Calculated properties

Crystal & System & Functional & Remark & Greatest depth of the Ar (below the host's highest atom, negative above it) [Å] & Closest approach of the projectile to any F atom [Å] & Closest approach of the projectile to any Si atom [Å] & Greatest recoil energy of any of the slab's Si atoms [eV] & Greatest recoil energy of any of the slab's F atoms [eV] \\
\hline
clean Si(100)-p(2×2) (buckled dimers) + 13.5 F/nm² & one impact of a neutral 50 eV Ar atom, incident at 75° from the normal, on a line that passes 1.42 Å from F 0.9 Å above the top and 1.69 Å from F 0.3 Å above the top, slab at 0 K & r2SCAN molecular dynamics & one trajectory, not a mean & -2.39 & 1.79 & 2.66 & 0.55 & 3.55 \\